Computed values

At the r2SCAN+rVV10 level, a surface Si atom (bonded to 3 Si, and to Si of the adsorbate; level with the adsorbate-free surface's top heavy atom) beside the adsorbed product of the step Si-H* + SiH2(NEt2)2 → Si-SiH2(NEt2)* + HNEt2 on H-terminated Si(100)-(2×1) (one H per dimer atom) (adsorbed at an areal density of 0.85/nm²) (remark: the product may have lower forms) shows a minimum bond distance r_min(Si–Si) of 2.36 angstrom, a d_max(Si–Si) of 2.41 angstrom and a bond distance r(Si–Si) to the adsorbate of 2.36 angstrom.